The Ti<sub>Si</sub>-N<sub>i</sub> associate in 4H-carborundum (4H polytype, charge 0, spin 1/2, on the quasi-cubic site of Si, about Cs symmetry, nucleus: C with 4 Si at 1.85 to 1.90 Å, 3.93 Å from the atom with the most spin, mean of 2 alike) was studied in HSE06, where its principal ¹³C hyperfine coupling constant of smallest magnitude equals 9.95 MHz, its ¹³C hyperfine principal value A<sub>2</sub> (intermediate in magnitude) equals 10.0 MHz, its ¹³C hyperfine tensor eigenvalue with the largest absolute value equals 18.0 MHz and its core-polarization contribution to the ¹³C isotropic hyperfine coupling constant equals -2.41 MHz.
Within HSE06, an Os<sub>C</sub> center in cubic diamond (carbon) (charge +1, spin 1/2, about D2d symmetry, nucleus: C with 4 C at 1.54 to 1.56 Å, 2.97 Å from the atom with the most spin, mean of 4 alike) is found to have a principal ¹³C hyperfine coupling constant of smallest magnitude of 0.39 MHz, a ¹³C hyperfine principal value A<sub>2</sub> (intermediate in magnitude) of -1.73 MHz, a ¹³C hyperfine tensor eigenvalue with the largest absolute value of -1.86 MHz and a core-polarization contribution to the ¹³C isotropic hyperfine coupling constant of 0.10 MHz.
Within HSE06, the C<sub>Al</sub>-Mg<sub>Al</sub> associate in alpha-aluminium oxide (charge +3, spin 3/2, about C1 symmetry, nucleus: C with 3 O at 1.28 to 1.31 Å, part of the defect, 2.8 Å from the atom with the most spin) (remark: the ground state is unsure) is found to have a principal ¹³C hyperfine coupling constant of smallest magnitude of -0.59 MHz, a ¹³C hyperfine principal value A<sub>2</sub> (intermediate in magnitude) of -0.72 MHz, a ¹³C hyperfine tensor eigenvalue with the largest absolute value of 0.93 MHz and a core-polarization contribution to the ¹³C isotropic hyperfine coupling constant of -0.21 MHz.